| compound | symmetry | system | method | remark | result |
|---|---|---|---|---|---|
| SiO2 on Si0.75Ge0.25(110) strained to Si | - | Si dangling bond (backed by three Si, a centre of the Pb family) with added F near the interface, 0.8 Å into the Si0.75Ge0.25 from interface 2 | HSE06 | one site in one model | net spin moment (charge state 0) 0.00 μB; length of the F atom's shortest bond, to Si (charge state 0) 1.603 Å; intrinsic atomic orbital (IAO) charge of the F atom (charge state 0) -0.53 e |
| cubic gold | Fm-3m | La_Au at the unstable stacking fault along the 1/6[11-2] slip path on (111) | PBEsol on r2SCAN geometries | not checked against measurements | segregation energy (on the site nearest the fault plane, negative if bound) -0.230 eV |
| bare Ge(100), with buckled dimers (p(2×2)) | - | I atom (bonded to Ge of the surface) of reacted SiH2I2 (split into H2ISi (on Ge) and I (on Ge)), coverage 0.78 per nm² | PBEsol ΔSCF on r2SCAN+rVV10 geometries | its lab check passed, but had no case like this; other products may be lower | core-level I 3d5/2 binding energy (from the vacuum level of the adsorbate-free surface, calibrated to one measured line) 624.03 eV |
| Cd-doped GaAs (F-43m, 6.9×10²⁰ cm⁻³, 3.12% of Ga sites substituted) | - | periodic array of neutral dopants, at the undoped r2SCAN lattice, no spin-orbit coupling | HSE06 on r2SCAN geometries | this method missed its lab check | computed change in the band gap on doping (between the host-like band edges) -0.071 eV |
| unsupported 4-cation-layer slab model of the rutile (P42/mnm) GeO2 (110) surface | - | 2×1 cell, with 5 H2O taken up on each face per 36 Å² cell | r2SCAN+rVV10 | not checked against measurements | mean cation Bader charge in cation layer 1 (counted from the surface, mean of both faces) 2.58 e; mean cation Bader charge in cation layer 2 (counted from the surface, mean of both faces) 2.59 e |
| the reaction Al(CH3)3* → Al(CH3)2* + CH3* on Al-terminated γ-TiAl(110) | - | - | r2SCAN+rVV10//rev-vdW-DF2 | the same calculation in rev-vdW-DF2 missed its lab check; the slab's lower magnetic state isn't used; the top lies below the separated reactants or products | activation barrier from the adsorbed reactant 0.03 eV; energy of the transition state relative to the gas-phase reactant -1.17 eV |
| (0001) face of beta-Si3N4 bearing 6.0 NH2 and 6.0 NH species per square nanometre | - | Cl atom (in ClHSi; bonded to Si) of the adsorbed product of the step N-SiH2Cl* + H → N-SiHCl* + H2 (earlier: SiH2Cl2 binds at N-H and loses Cl as HCl), coverage 0.67 per nm² | r2SCAN on r2SCAN+rVV10 geometries | the product may have lower forms | Bader charge of Cl (ground state) -0.78 e; Bader charge of Cl (with the core hole, counting its charge) -0.01 e; adsorbate's gain of Bader electrons with the core hole (which overstates the charge transfer) 0.20 |
| (101) face of α-cristobalite (SiO2) bearing 4.9 single silanols (≡Si–OH) per square nanometre | - | reaction O-AlMe2* + OH → O-AlMe(OH)* + Me (ligand's substitution by a radical; following O-H* + AlMe3 → O-AlMe2* + CH4; the grafted Al is bonded to one O and one OH of the surface), 1.63 nm² cell | HSE06-D3(BJ)//r2SCAN+rVV10 with a CCSD(T) cluster correction | not checked against measurements; an electron probably moves on adsorption; the surface has already gained unpaired spins | adsorption energy before reaction (negative if bound) -2.05 eV |
| amorphous Ga-Zn oxide (Ga:Zn = 1:2) | - | Zn atom (bonded to 4 O at 1.91 to 2.07 Å), defect-free, quenched sample 2 | HSE06 on r2SCAN geometries | such values missed their lab check; a learned potential made the glass | quadrupole coupling C_Q of ⁶⁷Zn -21.2 MHz |
| zinc-blende SiGe | - | Si_i, an ordered alloy, charge +1, spin 1/2, about C1 symmetry, nucleus: Si with 1 Si at 2.34 Å and 3 Ge at 2.40 to 2.41 Å, 3.39 Å from the atom with the most spin | HSE06 | this charge is never the stable one; sensitive to the k-mesh; the isotropic part lacks core polarization | principal ²⁹Si hyperfine value (smallest in size) -28.1 MHz; principal ²⁹Si hyperfine value (middle in size) -30.3 MHz; principal ²⁹Si hyperfine value (largest in size) -33.7 MHz |
| gaseous Zr(O)H2 | - | name: dihydridooxozirconium | ωB97M-V//ωB97X-D3(BJ) | - | H 1s share of the orbital emptied by vertical ionization 66 %; Zr 4d share of the orbital emptied by vertical ionization 21 %; O 2p share of the orbital emptied by vertical ionization 9 %; root-mean-square radius of the orbital emptied by vertical ionization 1.8 Å |
| gas-phase dissociation c-C4F8 → c-C4F7 + F | - | parent molecule: octafluorocyclobutane | B2GP-PLYP-D3(BJ)//ωB97X-D3(BJ) | not checked against measurements | bond dissociation energy at 0 K 4.77 eV |
| AlB2-type vanadium diboride | P6/mmm | r2SCAN structure | r2SCAN | - | product ρλ of resistivity and mean free path (constant mean free path, along a) 7.98 ×10⁻¹⁶ Ω m²; product ρλ of resistivity and mean free path (constant mean free path, along c) 6.17 ×10⁻¹⁶ Ω m²; product ρλ of resistivity and mean free path (constant mean free path, from the conductivity's mean over directions) 7.27 ×10⁻¹⁶ Ω m² |
| reaction NH3* + Cl* → NH2* + HCl* on Si-terminated tetragonal MoSi2(112) | - | - | harmonic transition-state theory on rev-vdW-DF2 | this method missed its lab check on barriers; a lower minimum lies just before the saddle | log10 of the forward rate constant in s⁻¹ (200 °C, per site at unit coverages) 2.8; log10 of the forward rate constant in s⁻¹ (300 °C, per site at unit coverages) 4.8; log10 of the forward rate constant in s⁻¹ (400 °C, per site at unit coverages) 6.2 |
| missing oxygen atom in an amorphous InGaZnO4 network quenched at 3 K/ps | - | 168-atom sample no. 2 | HSE06 | a learned potential made the glass; not checked against measurements; the RPA puts such levels lower in energy | transition level below conduction band (+2/0, between each charge's most stable site) -0.26 eV |
| wurtzite AlN with Zn on 16.7% of the cation sites and Ti on 16.7% of the cation sites | - | (0001) film at -2% biaxial strain, one quasi-random Al32Zn8Ti8N48 cell, single domain | PBEsol | not checked against measurements | elastic constant C11 342 GPa; elastic constant C12 160 GPa; elastic constant C13 127 GPa; elastic constant C33 331 GPa; elastic constant C44 79 GPa |